Calculated properties

[r2SCAN meta-GGA] Mg3WO6 (Ia-3): shear modulus μ = 88 GPa, Young modulus = 220 GPa
[r2SCAN meta-GGA] Sc3Sn3Zr2 (#193): shear modulus μ = 54 GPa, Young modulus = 135 GPa